Computed values

At the AM05 level, Cs3Nb2S11 (C2/c) (remark: doubtful: it includes the strain energy of another functional's geometry) shows a heat of formation of -0.85 eV/atom.